Calculated properties

Cs3Mn2GeCl9 (P-3m1) by r2SCAN+rVV10, averaged at 300 K => direction-averaged hole mass 1.19 m₀
SbIF2 (Cm) by r2SCAN => calculated Kane parameter Ep for the transition across the lowest direct bandgap 0.01 eV
LiMg2O2 (R-3m) by r2SCAN+rVV10 => ρ_calc 2.55 g/cm³, energy relative to competing phases 130 meV/atom, atomization energy per atom 4.49 eV/atom, total density of states (TDOS) at EF 0.07 per eV per atom
Pb4B5P5O24 (R3) by r2SCAN (remark: without LO-TO splitting) => top zone-centre optical mode 1309 1/cm
In2ZnSeS3 (P21/m, no. 11) by G0W0 with spin-orbit coupling => calculated E_gap 2.39 eV
Ta4Ba5S15 (C2/m, no. 12) by HSE06 => calculated E_gap 1.41 eV
Au2BaO4 (I41/a, no. 88) by r2SCAN => electronic part of the relative permittivity (εel) 5.84, lowest zone-centre optical mode frequency 88 1/cm, highest Γ-point phonon frequency including LO–TO splitting 669 1/cm
ZnY2N2S (R3m, no. 160) by r2SCAN => ρ_calc 5.22 g/cm³, energy relative to competing phases 173 meV/atom, atomization energy per atom 5.17 eV/atom
wurtzite aluminum phosphide (P63mc, no. 186) by PBEsol, Reuss's bound at 300 K => Reuss-averaged bulk modulus at room temperature (PBEsol) 85 GPa [observed: AlP (F-43m): bulk modulus 95 GPa]
PtSrH4 (Immm, no. 71) by PBEsol => E_form -0.56 eV/atom
Ru4Y8N3 (P4mm, no. 99) by r2SCAN+rVV10 (remark: the magnetic order is undecided) => total magnetic moment per atom 0.10 μ_B/atom
Bi2GaLiK2 (Ibam, no. 72) by r2SCAN+rVV10, at 300 K with vibrations => phonon-corrected volume V at room temperature from the r2SCAN meta-GGA 32.06 Å³ per atom
ZnPtLi2 (F-43m, no. 216) by PBEsol => E_form -0.51 eV/atom
CuAlTe2 (I-42d) by r2SCAN+rVV10 => static dielectric constant ε0 10.1
Hg2MoO2F4 (P1) by r2SCAN+rVV10 => cell volume per atom 15.7 Å³ per atom
rock-salt YAs (Fm-3m) by r2SCAN => electrical resistivity due to phonon scattering at room temperature in the direction of highest conductivity, calculated with r²SCAN 35.63 μΩ cm